| crystal | theory | remark | Mo-N separation at the saddle point for the dissociating bond [angstrom] | abs(ν_imag) at the TS, rigid slab [cm^-1] | Q_ads^TS (Bader, net) [e] | zero-point energy correction to the forward activation energy [eV] |
|---|---|---|---|---|---|---|
| reaction Mo((CH3)3CN)2(N(CH3)2)* → Mo((CH3)3CN)2* + N(CH3)2* on Si-terminated Mo5Si3(110) | rev-vdW-DF2 | - | 2.89 | 81 | -0.88 | -0.04 |
| reaction Mo(HN(CH3)2)(N(CH3)2)3(NH2)* → Mo(N(CH3)2)3(NH2)* + HN(CH3)2* on Mo/N-terminated β-Mo2N(001) | rev-vdW-DF2 | the barrier may be too low, as DFT didn't follow the whole path | 3.18 | 460 | -1.00 | -0.08 |